Computed values

We ran r²SCAN+rVV10 on HoOCl [R-3m] (orbitals: Cl Ho O) and found that its Cl s contribution to the monolayer conduction band minimum is 0.00 %, its relative Cl-p weight at the conduction band edge of the isolated layer is 4 %, its Ho s contribution to the monolayer conduction band minimum is 0.00 %, its Ho-d weight at the CBM (freestanding layer) is 83 %, its O s contribution to the monolayer conduction band minimum is 0.00 % and its relative O-p weight at the conduction band edge of the isolated layer is 11 %.